Calculated properties

Within PBEsol on HSE06 geometries, C on Si's site next to vanadium (V, which isn't a vacancy) on Si's site in 4H-SiC in P63mc (4H polytype, charge -1, spin 1, on the quasi-cubic site of Si and the quasi-cubic site of Si, about C1 symmetry, nucleus: Si with 4 C at 1.85 to 1.91 Å, 3.17 Å from the atom with the most spin) is found to have an atomic spin population (Voronoi partitioning) of 0.011 electrons.

Within r²SCAN on HSE06 geometries, the yttrium–niobium complex (Y_Hf–Nb_Hf) in baddeleyite-type HfO2 (charge +1, spin 1/2, about C1 symmetry, nucleus: Hf with 7 O at 2.03 to 2.29 Å, 2.14 Å from the atom with the most spin) is found to have an atomic spin population (Voronoi partitioning) of -0.014 electrons.